Experimentally, InAs (F-43m) has a band gap of 0.35 eV (bulk). We ran HSEsol on zinc-blende InAs (F-43m, no. 216) and found that its calculated bandgap energy is 0.41 eV.